Computed values

DFT-PBEsol gives BiSbTe$_{2}$Se$_{2}$ in Cm a lattice angle β of the conventional cell of 110.5 deg.